DFT results

formula	symmetry	functional	remark	result
ZnAu2Al	P4/mmm	DFT-HSE06	-	density of states within about 0.2 eV of the Fermi level 0.195 states/eV per atom; mean Fermi velocity 13.14 10⁵ m/s
Cu2ZnSiS3Se	Cm	WC	-	calculated smallest direct gap 0.942 eV
Ra2SeF2	I4/mmm	DFT-PBEsol	-	mean electron mass 0.24 m_e
MgPt6Ta	Cmmm, #65	DFT-r2SCAN	-	density of states within about 0.4 eV of the Fermi level 0.793 states/eV per atom; highest zone-centre vibration of the computed cell 271.4 cm⁻¹; energy of mixing from TaPt3 and MgPt3 in the I4/mmm structure -2.268 meV/atom
TlGa3O4Cl4	Fmm2	SCAN+rVV10	-	energy of formation -1.5 eV/atom
YPt3P	P4mm	HSEsol	-	calculated band gap 0.0 eV
AgAuF8Na2	Fmmm, #69	PET-MAD-S 1.6 (machine-learned potential)	-	energy of formation -1.9 eV/atom
Hf2Mn3Ir	R-3m	DFT-HSE06	not the ground state	net moment 1.4 μB/atom